formula  symmetry  system  functional  result
Hf2Nb3C2  I4/mmm, #139  face: (0 0 1)  DFT-r2SCAN  surface energy of the lowest termination of (001) 2.10 J/m²; work function of the lowest termination of (001) 3.29 eV
Hf2Hg  I4/mmm, #139  face: (0 0 1)  DFT-r2SCAN  surface energy of the lowest termination of (001) 1.09 J/m²; work function of the lowest termination of (001) 4.12 eV
AgI  F-43m, #216  face: (0 0 1)  r2SCAN+rVV10  surface energy of the lowest termination of (001) 0.20 J/m²
Ta3Au4  I4/mmm, #139  face: (0 0 1)  DFT-r2SCAN  surface energy of the lowest termination of (001) 1.16 J/m²